BaAg₄Sn₆ [P6̄m2] by r2SCAN meta-GGA => interband ε2 (3 eV) 11, interband ε2 (5 eV) 3.4